Simulation summary

C₃₂H₃₄N₂O₂S₂ [P1̄], P = 1.5 GPa | HSE06+D3(BJ) (remark: doubtful: the cell isn't fully relaxed) | conduction-band effective mass 2.07 m_e
PbSb [R3m] | HSE06 | computed energy band gap 0.00 eV; vs measured: PbSb (phase not stated): band gap = 0 eV (a metal, no gap)
Ba2MgAs2 [Ibam] | r2SCAN | E_form -1.28 eV/atom
CoIr₂Fe [Pmmn], -1% (001) biaxial strain | r2SCAN (remark: doubtful) | average volume per atom 12.7 Å3/atom
PdNbTa [P4/nmm], -4.5% (001) biaxial strain | PET-OMat-S (machine-learned potential) | E(ε) − E(0) 57.90 meV atom⁻¹ | average in-plane normal stress (+ tensile, − compressive) -11.13 GPa
potassium lead tribromide [Pnma] | r2SCAN | harmonic mean of the directional hole effective masses 1.895 m_e
barium chromate(VI) [I4₁/a], P = 5 GPa | mTASK | conduction-band effective mass 3.57 m_e
TaLi₃S₃Te [R3m] | PBEsol | lowest zone-centre optic mode frequency (negative when imaginary) 52.85 1/cm | average electronic part of the relative permittivity 3.507 | direction-averaged n(0) 1.873 | linear birefringence (e-ray index minus o-ray index) 0.089
Ba₃N [Cmme] | PBEsol | DOS within ~0.2 eV of E_F 1.099 states/eV per atom
V3MoC4 [P4/mmm] | PBEsol | lowest zone-centre optic mode frequency (negative when imaginary) 154.7 1/cm
Li2ZnBr2I2 [P1], +1% uniaxial strain along [010] | r2SCAN | conduction-band effective mass 0.42 m_e
AuRu₄Ta [F4̄3m], at the lattice parameters of TaFe₄Au | TM | DOS within ~0.2 eV of E_F 1.016 states/eV per atom
ZnTa2O6 [C2], +2.4% biaxial strain in the (001) plane, other dimensions held | r2SCAN | harmonic mean of the directional hole effective masses 2.029 m_e | E(ε) − E(0) 13.46 meV atom⁻¹ | average in-plane normal stress (+ tensile, − compressive) 7.349 GPa
TaW₂TiC₄ [P2/m] | LDA | DOS within ~0.2 eV of E_F 0.362 states/eV per atom
Mg4CdTe5 [P3m1] | TASK | computed minimum direct band gap 2.913 eV
GaNaCs₂Br₆ [Fm3̄m] | WC | computed energy band gap 1.47 eV